{"compound": "BeF2", "space_group": "P42/m", "method": "r²SCAN0", "computed min. direct gap [eV]": 11.85, "density [g/cm3]": 1.72, "decomposition energy ΔEd (compound minus competing phases) [meV atom⁻¹]": 12, "measured": "BeF2 (amorphous, glass): density = 1.982 g/cm³"}
{"compound": "CuSiF₆·4H₂O", "space_group": "P2₁/c", "method": "a test of r²SCAN+U+rVV10's magnetic order (no splitting calculated)", "remark": "not an altermagnet, but too close in energy to one to be ranked", "mean AM spin splitting at the HSE06 level [eV]": 0.000}
{"compound": "CsRb2AuPb3Sn", "space_group": "Pmn21", "method": "r²SCAN+rVV10", "computed bandgap [eV]": 0.77}
{"compound": "Nb₂N₃", "space_group": "Pnma", "system": "(100)-oriented surface", "method": "DFT-r2SCAN", "specific surface energy [J/m^2]": 1.54}
{"compound": "InNbWN4", "space_group": "P4/nmm", "method": "DFT-r2SCAN", "ΔEf [eV/atom]": -0.33}
{"compound": "NbCu₃O₄", "space_group": "P6₃", "method": "DFT-r2SCAN", "density [g/cm3]": 4.66, "decomposition energy ΔEd (compound minus competing phases) [meV atom⁻¹]": 149, "atomisation energy per atom [eV/atom]": 5.09}
{"compound": "Rb₂GeO₂S", "space_group": "C2/c", "method": "r²SCAN+rVV10", "computed min. direct gap [eV]": 3.55}
{"compound": "IrZrYO₆", "space_group": "Pca2₁", "method": "r²SCAN+rVV10", "total magnetic moment per atom [μB/atom]": 0.00}
{"compound": "SnCa₂S₄", "space_group": "Cmcm", "method": "r²SCAN+rVV10", "density [g/cm3]": 2.88, "decomposition energy ΔEd (compound minus competing phases) [meV atom⁻¹]": 147, "atomisation energy per atom [eV/atom]": 4.38, "measured": "SnCa2S4 (orthorhombic, Pnma): density = 2.9256 g/cm³ (calculated from X-ray cell)"}
{"compound": "Ba3Sc2P4", "space_group": "Pnma", "method": "DFT-r2SCAN", "density [g/cm3]": 3.74, "decomposition energy ΔEd (compound minus competing phases) [meV atom⁻¹]": 48, "atomisation energy per atom [eV/atom]": 4.48}
{"compound": "In₂PtGeS₅", "space_group": "C2/m", "method": "r²SCAN+rVV10", "ΔEf [eV/atom]": -0.64}
{"compound": "PdFe₄Re₃", "space_group": "P6̄m2", "method": "DFT-r2SCAN", "total magnetic moment per atom [μB/atom]": 0.00}
{"compound": "Mn₂V₂C₃", "space_group": "R3̄m", "method": "DFT-r2SCAN", "ΔEf [eV/atom]": -0.34}
{"compound": "ZrMgLu₃N₅", "space_group": "Cm", "method": "DFT-r2SCAN", "density [g/cm3]": 9.36, "decomposition energy ΔEd (compound minus competing phases) [meV atom⁻¹]": 22, "atomisation energy per atom [eV/atom]": 6.30}
{"compound": "Ir₂ScAgO₆", "space_group": "C2/m", "method": "DFT-r2SCAN", "density [g/cm3]": 8.88, "decomposition energy ΔEd (compound minus competing phases) [meV atom⁻¹]": 49, "atomisation energy per atom [eV/atom]": 5.34, "electronic density of states at the Fermi level N(EF) [per eV per atom]": 0.33}
{"compound": "V3W5Cu2", "space_group": "P-1", "method": "DFT-r2SCAN", "decomposition energy ΔEd (compound minus competing phases) [meV atom⁻¹]": 25, "atomisation energy per atom [eV/atom]": 6.21, "electronic density of states at the Fermi level N(EF) [per eV per atom]": 0.47}
{"compound": "OsTcSb₄", "space_group": "P2/m", "system": "(101̄)-oriented surface", "method": "DFT-r2SCAN", "specific surface energy [J/m^2]": 1.03}
{"compound": "GeO₂", "space_group": "I4̄2d", "method": "DFT-r2SCAN", "density [g/cm3]": 3.62, "atomisation energy per atom [eV/atom]": 4.93, "measured": "GeO2 (amorphous): density = 3600 kg/m³, or 3.6 g/cm³; GeO2 (rutile, P42/mnm): cohesive energy = 340.9 kcal/mol, or 4.928 eV per atom"}
{"compound": "MoPtO₅", "space_group": "P2₁/c", "system": "(010)-oriented surface", "method": "DFT-r2SCAN", "specific surface energy [J/m^2]": 1.03}
{"compound": "Mo₂Ta₂C₃", "space_group": "R3̄m", "system": "(011̄8)-oriented surface", "method": "DFT-r2SCAN", "specific surface energy [J/m^2]": 2.05}
{"compound": "Fe₂CaO₄", "space_group": "P2₁", "method": "r²SCAN+U", "volume [Å^3/atom]": 13.9}
{"compound": "Pd2TiIn", "space_group": "Fm-3m", "system": "(211) surface", "method": "DFT-r2SCAN", "work function [eV]": 4.15}
{"compound": "Mo₅S₁₂", "space_group": "P622", "method": "DFT-HSE06", "computed min. direct gap [eV]": 1.11, "computed SOC-corrected band gap [eV]": 0.89}
{"compound": "Lu₃O₄", "space_group": "Fd3̄m", "method": "DFT-r2SCAN", "density [g/cm3]": 9.59, "decomposition energy ΔEd (compound minus competing phases) [meV atom⁻¹]": 237, "atomisation energy per atom [eV/atom]": 6.92, "electronic density of states at the Fermi level N(EF) [per eV per atom]": 0.51}
{"compound": "TaOI₂Br", "space_group": "C2/m", "system": "(001)-oriented surface", "method": "r²SCAN+rVV10", "ionization potential [eV]": 6.00}
{"compound": "MgSr₃GeP₄", "space_group": "C2", "method": "DFT-r2SCAN", "total magnetic moment per atom [μB/atom]": 0.00}
{"compound": "GeTeSe", "space_group": "P-1", "method": "r²SCAN+rVV10", "density [g/cm3]": 4.90, "decomposition energy ΔEd (compound minus competing phases) [meV atom⁻¹]": 1, "atomisation energy per atom [eV/atom]": 3.26, "measured": "GeTeSe (β): density = 5.2 g/cm³ (after shock compression)"}
{"compound": "ZnCr₃B", "space_group": "P4̄m2", "method": "DFT-r2SCAN", "computed bandgap [eV]": 0.00}
{"compound": "CrCs₈As₁₄O₄", "space_group": "C2", "system": "start: HSE06", "method": "G₀W₀@HSE06", "lowest direct HSE06+G0W0 bandgap [eV]": 2.25, "Eg^dir − Eg (HSE06+G0W0) [eV]": 0.03}
{"compound": "Sn₆IrRu", "space_group": "C222₁", "method": "DFT-r2SCAN", "density [g/cm3]": 9.52, "decomposition energy ΔEd (compound minus competing phases) [meV atom⁻¹]": 71, "atomisation energy per atom [eV/atom]": 4.24, "electronic density of states at the Fermi level N(EF) [per eV per atom]": 0.43}
{"compound": "Ag2InAlTe4", "space_group": "I-4", "method": "r²SCAN+rVV10", "density [g/cm3]": 5.66, "decomposition energy ΔEd (compound minus competing phases) [meV atom⁻¹]": 0, "atomisation energy per atom [eV/atom]": 3.20}
{"compound": "K4MgTi4Te9", "space_group": "P3m1", "method": "DFT-r2SCAN", "remark": "the magnetic order is undecided", "largest atomic magnetic moment [μB]": 0.97, "net magnetization [T]": 0.08, "energy by which FM order is favored over the best competing order [meV per magnetic atom]": 0.0}